Computed values

MoO2Br2* → MoOBr2* + O* on Mo(110) precovered with 10.7 H/nm², surface cell area 1.12 nm² by harmonic transition-state theory on r²SCAN+rVV10//rev-vdW-DF2 (remark: the same calculation in rev-vdW-DF2 missed its lab check on clean surfaces' barriers; the layer rearranges into a higher form than its reference, and a lower one may exist; may be too fast, as any rise to the separated fragments isn't counted) -> log10 of the reactive sticking coefficient at 300 °C, neglecting site blocking by the layer 0.0
reaction Ru(EtCp)(dmpd)* → Ru(EtCp)* + dmpd* on Ru(0001) precovered with 10.1 H per nm², 1.59 nm² cell, dmpd: 2,4-dimethylpentadienyl by harmonic transition-state theory on optB88-vdW//rev-vdW-DF2 (remark: the same calculation in rev-vdW-DF2 missed its lab check on clean surfaces' barriers; the search may have missed a lower arrangement of the layer; any barrier to entering the layer is left out; only an estimate, as no saddle converged; may be too fast, as any rise to the separated fragments isn't counted; further bonds break past the saddle) -> log10 of the reactive sticking coefficient at 300 °C, neglecting site blocking by the layer 0.0
the reaction Ir(MeCp)(chd)* → Ir(chd)* + (MeCp)* on Ir(111) precovered with 5.0 O per nm², 1.61 nm² cell, chd: 1,3-cyclohexadiene by harmonic transition-state theory on optB88-vdW//rev-vdW-DF2 (remark: the same calculation in rev-vdW-DF2 missed its lab check on clean surfaces' barriers; the barrier may be too high, as the path starts above the reactants' lowest state; any barrier to entering the layer is left out; DFT didn't follow the whole path; may be too fast, as any rise to the separated fragments isn't counted) -> log10 of the reactive sticking coefficient at 300 °C, neglecting site blocking by the layer 0.0
N2H4* → NH2NH* + H* on Rh(111) precovered with 4.0 Cl/nm², surface cell area 1.01 nm² by harmonic transition-state theory on rev-vdW-DF2 (remark: this method missed its lab check on clean surfaces' barriers; any barrier to entering the layer is left out) -> log10 of the reactive sticking coefficient at 300 °C, neglecting site blocking by the layer 0.0